DFT results

| Compound | Space group | Case | Method | Remark | Result |
|---|---|---|---|---|---|
| In3Ga2P2As3 | Cm | (010) surface, 4.1 Å film | DFT (r2SCAN) | - | E_vac − E_VBM 5.5 eV |
| Co₃NiRu | Cmcm | - | DFT (PBEsol) | - | density of states within about 0.4 eV of the Fermi energy 1.391 states/eV per atom; degree of spin polarisation around EF -27.08 %; maximum site-projected spin moment 1.488 μB; mixing energy relative to NiRu₄ and NiCo₄ in the I4/mmm structure 58.01 meV atom⁻¹ |
| (100) Ir₂Mo surface | Pnma | slab thickness = 9.5 Å | HSEsol | - | density of states within about 0.2 eV of the Fermi energy 0.567 states/eV per atom |
| Cu3Au-type Ir₃Nb | - | tin substituting for iridium, 1/24 substitution | DFT (r2SCAN) | - | substitution energy 1.6 eV |
| Mg4La2NiAu | Amm2 | neutral Mg vacancy (next to 1 Au, 5 La, 4 Mg and 2 Ni), 32-atom cell | hybrid DFT (HSE06) | - | density of states within about 0.4 eV of the Fermi energy 0.526 states/eV per atom |
| SmAu2Si2 | I4/mmm | (100) surface, 4.3 Å film | DFT (PBEsol) | - | mean nearest-neighbor separation 2.596 Å; extent of the slab's atomic coordinates along the surface normal 2.115 Å; minimum atomic pair distance r_min 2.437 Å |
| TeY₅ | - | (110) film, ~13 Å thick, outermost Y replaced by Lu | DFT-LDA | - | calculated energy gap 0.0 eV |
| (112̄0) InSbSn surface | P3m1 | slab thickness = 6.4 Å | hybrid DFT (HSE06) | doubtful: it includes the strain energy of another functional's geometry | γ_surf 0.3 J/m^2 |
| Fe₂In₃Sr | Cmcm | gallium substituting for indium (8-fold site), 1/12 substitution | hybrid DFT (HSE06) | not the ground state | density of states within about 0.4 eV of the Fermi energy 0.333 states/eV per atom; degree of spin polarisation around EF -31.18 %; net magnetic moment of the simulation cell (spin only) 22.83 μB; maximum site-projected spin moment 3.062 μB |
| Al₅NiTi | Cm | - | DFT (PBEsol) | - | density of states within about 0.4 eV of the Fermi energy 0.611 states/eV per atom |
| L12 MnNi₃ | - | germanium substituting for nickel, 1/24 substitution | hybrid DFT (HSE06) | - | substitution energy -0.9 eV |
| Ti3Sb | Pm-3m | (111) surface, 4.7 Å film | hybrid DFT (HSE06) | - | WF 4.1 eV |
| BeOSe | P2₁3 | - | AK13 | - | reciprocal of the direction-averaged inverse hole effective mass 0.941 m₀ |
| Mo₂S₇Ta₂Te | P3m1 | neutral vacancy on the sulfur sublattice (site 7 of 7), 36-atom supercell, referenced to the pure elements | PET-OMat-S (machine-learned potential) | doubtful: it includes the strain energy of another functional's geometry | formation energy E_f 3.1 eV |
| Al₃As₃GaSb | Cm | - | DFT (r2SCAN) | - | mean atomic volume 24 Å³/atom |
| CsRbSb₂Sr₂ | P4mm | - | DFT (r2SCAN) | - | mean atomic volume 47 Å³/atom |
| Fe₅Hf₆Ni | C2/m | zinc substituting for iron (site 2 of 3), 1/10 substitution | DFT (r2SCAN) | doubtful: the cells may be in different spin or electronic states, so their differences needn't come from the stated change | density of states within about 0.4 eV of the Fermi energy 0.617 states/eV per atom; net magnetic moment of the simulation cell (spin only) 4.958 μB |
| Ge₂Hf₃Pd₄Si₂ | C2/m | zirconium substituting for hafnium (13-fold site), 1/9 substitution | hybrid DFT (HSE06) | - | density of states within about 0.4 eV of the Fermi energy 0.230 states/eV per atom |
| Zr3Se2Te4 | P-3m1 | neutral Se vacancy, 36-atom cell, from the pure elements | HSE06+D3(BJ) | doubtful: it includes the strain energy of another functional's geometry | formation energy E_f 4.1 eV |
| IrRuSnTi | Imm2 | - | MACE-MPA-0 (machine-learned potential) | - | B0 231 GPa |
| MgCd3S2Se2 | R3m | - | DFT (PBEsol) | - | B0 55 GPa |
| FeSi2 | P4/mmm | Be substituting for Si, 1 in 16 | rMS-RPBEl | - | substitution energy -0.1 eV |
| CaCo4P2 | P42/mnm | neutral Co vacancy, 28-atom cell, from the pure elements | SevenNet-0 (machine-learned potential) | - | formation energy E_f 1.0 eV |
| LaPt4Zn6 | P-6m2 | neutral Zn vacancy (12-fold site), 33-atom cell, from the pure elements | MACE-MPA-0 (machine-learned potential) | - | formation energy E_f 1.5 eV |